DFT results

r²SCAN+rVV10 run on tetragonal (P42/nmc) phase of Hf0.5Zr0.5O2 doped with Y on 18.8% of cation sites, with 4.69% of the O sites vacant for charge compensation, 0 GPa, Hf13Zr13Y6O61 quasirandom supercell, single configuration (remark: the tetragonal cell is distorted, and is tetragonal only on average; nearer to cubic than to tetragonal) finished: mean Bader charge of Y = 2.26 e, mean Bader charge of Hf = 2.73 e, mean Bader charge of Zr = 2.69 e, mean Bader charge of O = -1.38 e
PBE0-D3(BJ) run on gaseous BCl3(SMe2) finished: B-Cl distance (centre to ligand) = 1.823 Å, B-S distance (centre to ligand) = 1.997 Å, intrinsic atomic orbital charge on the central B = -0.01 e, Bader charge on the central B = 1.92 e
r²SCAN+rVV10 run on OH adsorbed on H-terminated Si(110), with one H on each top Si atom, undissociated, 0.80 molecules/nm² (remark: a bond of the surface opens) finished: deformation energy of the surface = 2.57 eV, deformation energy of the adsorbate = 0.00 eV, interaction energy of the deformed adsorbate and surface = -4.79 eV, nonlocal dispersion term of the adsorption energy = -0.07 eV, zero-point energy change on adsorption = 0.13 eV, highest harmonic wavenumber of the adsorbate = 3757 cm-1
r²SCAN+rVV10 run on isolated ZnO(0001) slab of 5 cation planes built from the P6_3mc wurtzite phase, bare, faces named by its polarization as cut (remark: not checked against measurements; the film left that phase as it relaxed, and what it became depends on the search) finished: mean bond length of O bound to 3 cations (at the polarization's positive face) = 1.87 Å, mean Bader charge of O bound to 3 cations (at the polarization's positive face) = -1.26 e
RPBE//rev-vdW-DF2 run on (10-10) Ni2Al3 surface (P-3m1), outer planes as cut: AlNi/AlNi/Al/AlNi at depths of 0.0/1.2/2.3/3.5 Å, axes: 4.0 × 4.0 × 4.9 Å (remark: not checked against measurements) finished: work function = 4.21 eV
r²SCAN-D4//ωB97X-D3(BJ) run on the gas-phase dissociative ionization e⁻ + AlMeBr → AlMe⁺ + Br + 2 e⁻ (remark: not checked against measurements) finished: thermochemical threshold energy at 0 K = 10.85 eV
rev-vdW-DF2 run on atomic rhodium on the Rh(211) surface precovered with oxygen at 7.5 atoms/nm², in-plane cell area 1.07 nm² (remark: this method missed its lab check on clean surfaces) finished: formation energy (against Rh(s)) = 0.62 eV, change in adsorption energy from the clean surface (positive if weaker) = 0.21 eV
LAK on r²SCAN geometries run on low-density a-InGaZnO4 (ρ = 4.75 g/cm³), O atom (bonded to 2 In, 1 Ga and 1 Zn at 1.91 to 2.60 Å), quenched sample no. 7, free of defects (remark: such values missed their lab check; a learned potential made the glass) finished: quadrupole coupling C_Q of ¹⁷O = 4.82 MHz
ωB97M-V//ωB97X-D3(BJ) run on electron-impact dissociative attachment of MnOCl gas forming MnCl and O⁻ (remark: not checked against measurements; spin-contaminated) finished: thermochemical threshold energy at 0 K = 2.57 eV
transition-state theory on ωB97M-V//r²SCAN+rVV10 run on α-cristobalite SiO2(101) with 4.9 single silanols per nm², reaction O-SiMe2(NMe2)* + H2O → O-SiMe(NMe2)(OH)* + CH4 (co-reactant's ligand exchange; following O-H* + SiMe2(NMe2)2 → O-SiMe2(NMe2)* + HNMe2; the grafted Si is bonded to one O of the surface), 1.63 nm² cell (remark: r2SCAN+rVV10 missed its lab check on barriers; a higher saddle may lie on the way) finished: log10 of the rate constant of crossing the barrier in s⁻¹ (from the adsorbed state, 300 °C) = -8.1, log10 of the rate constant of crossing the barrier in s⁻¹ (from the adsorbed state, 400 °C) = -5.0
DFT-r2SCAN run on alpha-quartz GeO2 (P3121), point defect Ta(i) (remark: the spin is unsure; a lower state may be missing) finished: unpaired electrons (charge +5) = 0.0
DFT-HSE06 run on wurtzite-type AlN with gallium substituted on 16.7% and lutetium on 16.7% of the cation sites, zero stress, one Al32Ga8Lu8N48 special quasirandom structure (SQS), single-domain (remark: the same calculation in r2SCAN+rVV10 missed its lab check) finished: piezoelectric constant d33 = 8.8 pm/V, piezoelectric constant d31 = -3.6 pm/V, piezoelectric constant d15 = -3.3 pm/V, piezoelectric constant d33,f of a clamped film (along c) = 5.86 pm/V